Simulation summary

We ran r2SCAN on SnIrSe in P21/c (at 600 K) and found that its median free path ℓ of the phonons that carry heat is 51 nm, its median velocity of the phonons responsible for heat conduction is 2.5 km/s and its median heat-carrier lifetime is 16 ps.
When gamma′-Cu₃Al (at 600 K) is calculated with r2SCAN, the median free path ℓ of the phonons that carry heat is 8.3 nm, the median velocity of the phonons responsible for heat conduction is 2.6 km/s and the median heat-carrier lifetime is 3.0 ps.
We ran r²SCAN+rVV10 on F1 Pt1 Te2 in C2/m (at 300 K) and found that its median free path ℓ of the phonons that carry heat is 26 nm, its median velocity of the phonons responsible for heat conduction is 2.0 km/s and its median heat-carrier lifetime is 12 ps.
We ran r²SCAN+U on NiTaO4 in P2/c (at 600 K) and found that its median free path ℓ of the phonons that carry heat is 14 nm, its median velocity of the phonons responsible for heat conduction is 2.7 km/s and its median heat-carrier lifetime is 4.2 ps.
We ran r²SCAN+rVV10 on ε-InSe in P6̄m2 (at 300 K) and found that its median free path ℓ of the phonons that carry heat is 84 nm, its median velocity of the phonons responsible for heat conduction is 1.6 km/s and its median heat-carrier lifetime is 44 ps.
We ran r²SCAN+U on Mg2MnO4 in P4122 (at 600 K) and found that its median free path ℓ of the phonons that carry heat is 51 nm, its median velocity of the phonons responsible for heat conduction is 4.7 km/s and its median heat-carrier lifetime is 9.1 ps.
When cubic Mg₂Si (at 600 K) is calculated with r2SCAN, the median free path ℓ of the phonons that carry heat is 12 nm, the median velocity of the phonons responsible for heat conduction is 4.2 km/s and the median heat-carrier lifetime is 2.4 ps.
We ran r2SCAN on Ag1 B1 O6 Si2 in C2/c (at 600 K) and found that its median free path ℓ of the phonons that carry heat is 1.3 nm, its median velocity of the phonons responsible for heat conduction is 3.2 km/s and its median heat-carrier lifetime is 0.45 ps.
We ran r2SCAN on Bi2 O6 Te1 in P2₁/c (at 600 K) and found that its median free path ℓ of the phonons that carry heat is 13 nm, its median velocity of the phonons responsible for heat conduction is 1.8 km/s and its median heat-carrier lifetime is 6.3 ps.
We ran r²SCAN+rVV10 on Ba1 In2 Se4 in I422 (at 300 K) and found that its median free path ℓ of the phonons that carry heat is 23 nm, its median velocity of the phonons responsible for heat conduction is 1.7 km/s and its median heat-carrier lifetime is 14 ps.
We ran r2SCAN on Co2 Mg1 S4 in Fd3̄m (at 300 K) and found that its median free path ℓ of the phonons that carry heat is 110 nm, its median velocity of the phonons responsible for heat conduction is 3.5 km/s and its median heat-carrier lifetime is 30 ps.
We ran r2SCAN on Gd2S3-type Sc₂O₃ (at 300 K) and found that its median free path ℓ of the phonons that carry heat is 3.5 nm, its median velocity of the phonons responsible for heat conduction is 3.6 km/s and its median heat-carrier lifetime is 0.93 ps.
When Ba1 P2 in P2₁/c (at 300 K) is calculated with r²SCAN+rVV10, the median free path ℓ of the phonons that carry heat is 7.1 nm, the median velocity of the phonons responsible for heat conduction is 1.7 km/s and the median heat-carrier lifetime is 4.4 ps.
When Al2 Se1 Si1 in I4̄2d (at 600 K) is calculated with r2SCAN, the median free path ℓ of the phonons that carry heat is 51 nm, the median velocity of the phonons responsible for heat conduction is 2.9 km/s and the median heat-carrier lifetime is 15 ps.
When Ba3UVS6 in R-3c (at 300 K) is calculated with r²SCAN+rVV10, the median free path ℓ of the phonons that carry heat is 41 nm, the median velocity of the phonons responsible for heat conduction is 2.4 km/s and the median heat-carrier lifetime is 14 ps.
When Na1 O12 Sb3 Sr4 in P2₁/c (at 600 K) is calculated with r2SCAN, the median free path ℓ of the phonons that carry heat is 10 nm, the median velocity of the phonons responsible for heat conduction is 2.9 km/s and the median heat-carrier lifetime is 2.6 ps.